Computed values

amorphous SiO2 with a surface OH density of 4.1 nm⁻², band of the antisymmetric C-H stretch of CH3 bonded to N (the lower in wavenumber of 2 such; 4 modes per cell) at the reacting site before the step O-H* + O-Hf(C5H5)(NMe2)2* → (O)2Hf(C5H5)(NMe2)* + HNMe2 (earlier: HfCp(NMe2)3 binds at O-H and loses NMe2 as HNMe2), cell covering 1.5 square nanometres / r²SCAN+rVV10 (remark: one small patch, and a learned potential made the glass) / mean internuclear distance r of the bonds taking part in the stretch 1.099 Å / bond-parallel Cartesian force constant k∥ between the two bonded atoms 28.1 eV/Å²
hydrogen-covered 2×1 silicon (001) surface, band of the symmetric B-H stretch of BH2 bonded to two Ge (one mode per cell) at the reacting site after the step BH3(g) + H* → BH2* + H2(g) (at a surface Ge atom next to Ge), cell covering 2.4 square nanometres / DFT-PBEsol (remark: the product may have lower forms) / mean internuclear distance r of the bonds taking part in the stretch 1.211 Å